Calculated properties

With SCAN, we obtain for a substitutional Se impurity at the P site (SeP) in tetragonal Al<sub>3</sub>PSb<sub>2</sub> (I-4m2) (1 of 5 replaced) (remark: doubtful) a total spin magnetic moment of the cell of 0.317 μ_B and a largest on-site spin moment of 0.011 μ_B.

Calculations on a substitutional H impurity at the O site (HO) (next to 1 Ge, 1 Si and 1 Sn) in orthorhombic SnGeSi<sub>2</sub>O<sub>8</sub> (Cmm2) (dopant: H, 6.25%) with DFT (r2SCAN) (remark: doubtful) yield a total spin magnetic moment of the cell of 0.497 μ_B and a largest on-site spin moment of 0.144 μ_B.

Calculations on a substitutional In impurity at the Ti site (InTi) (site 2 of 2) in orthorhombic HfWTi<sub>2</sub>O<sub>8</sub> (Cmm2) (1 of 4 replaced) with hybrid DFT (HSE06) yield a total spin magnetic moment of the cell of 1 μ_B and a largest on-site spin moment of 0.399 μ_B.

With DFT (PBEsol), we obtain for a substitutional Nb impurity at the Ti site (NbTi) in monoclinic TiSiO<sub>4</sub> (C2) (1 of 6 replaced) a total spin magnetic moment of the cell of 1 μ_B.

Calculations on a neutral Li interstitial in YAlO3 (Imma) (40-atom cell) with DFT (r2SCAN) yield a total spin magnetic moment of the cell of 1 μ_B and a largest on-site spin moment of 0.266 μ_B.

Calculations on Fe substituting for Ti in cubic SrTiO3 (Pm-3m) (1 in 8) with DFT (PBE) yield a total spin magnetic moment of the cell of 3.926 μ_B and a largest on-site spin moment of 3.244 μ_B.

With DFT (r2SCAN), we obtain for Sr substituting for Rb (site 1 of 2) in Rb2SBr3I3 (R3m) (25% Sr) (remark: doubtful) a total spin magnetic moment of the cell of 0.026 μ_B and a largest on-site spin moment of 0.008 μ_B.

With PW91, we obtain for Al substituting for Zn in cubic perovskite RbZnF3 (Pm-3m) (1 in 8) (remark: doubtful) a total spin magnetic moment of the cell of 0.293 μ_B and a largest on-site spin moment of 0.020 μ_B.